Simulation summary

Within r2SCAN+SOC, a neutral Zn antisite on the Ge site in hexagonal ZnCaGe (P6<sub>3</sub>/mmc) (24-atom cell) is found to have an electronic density of states near the Fermi level (within about 0.4 eV) of 0.248 states/eV per atom.
Within r2SCAN+SOC, a Nb-on-In substitution in φ-In<sub>2</sub>Ag (I4/mcm) (1 in 16) is found to have an electronic density of states near the Fermi level (within about 0.4 eV) of 0.449 states/eV per atom.
A Cr-on-Ti substitution in Cu3Au-type Ir<sub>3</sub>Ti (1 in 8) was studied in r2SCAN+rVV10, where its electronic density of states near the Fermi level (within about 0.4 eV) equals 0.634 states/eV per atom.
Within LDA, a neutral Pd antisite on the Au site in trigonal Au<sub>2</sub>Pd<sub>7</sub> (P-31m) (27-atom cell) is found to have an electronic density of states near the Fermi level (within about 0.4 eV) of 1.554 states/eV per atom.
Within PBEsol, triclinic Pd<sub>2</sub>CoSb<sub>8</sub> (P-1) is found to have an electronic density of states near the Fermi level (within about 0.4 eV) of 0.433 states/eV per atom.
A W-on-Nb substitution in tetragonal NbHf<sub>4</sub>C<sub>5</sub> (I4/m) (1 in 4) was studied in LDA, where its electronic density of states near the Fermi level (within about 0.4 eV) equals 0.240 states/eV per atom.
Within rVV10, a neutral native S interstitial in trigonal W<sub>2</sub>Ta<sub>2</sub>SSe<sub>7</sub> (P3m1) (36-atom cell) is found to have an electronic density of states near the Fermi level (within about 0.4 eV) of 0.398 states/eV per atom.
tetragonal Co<sub>5</sub>Ir<sub>3</sub> (I4/mmm) was studied in r2SCAN+rVV10, where its electronic density of states near the Fermi level (within about 0.4 eV) equals 1.018 states/eV per atom, its degree of spin polarisation around E<sub>F</sub> equals -39.47 % and its maximum atom-resolved spin moment equals 2.086 μB.
A neutral Pt vacancy in Mg3Pt2Au (P4/mmm) (54-atom cell) was studied in r2SCAN+SOC, where its electronic density of states near the Fermi level (within about 0.4 eV) equals 0.258 states/eV per atom.
Within r2SCAN+D3(BJ)-ATM, a neutral Ti-on-Mo antisite in Ti4NbMo3C4 (R3m) (24-atom cell) is found to have an electronic density of states near the Fermi level (within about 0.4 eV) of 0.725 states/eV per atom.
A Ni-on-Cu substitution (site 3 of 3) in orthorhombic AlCu<sub>4</sub>Ti<sub>3</sub> (Pmm2) (1 in 16) was studied in PBEsol, where its electronic density of states near the Fermi level (within about 0.4 eV) equals 0.704 states/eV per atom.
Within HSE06+D3(BJ), a neutral vacant S site (next to 2 Mo and 1 V) in orthorhombic TaMo<sub>2</sub>VS<sub>8</sub> (Pmm2) (24-atom cell) is found to have an electronic density of states near the Fermi level (within about 0.4 eV) of 0.264 states/eV per atom.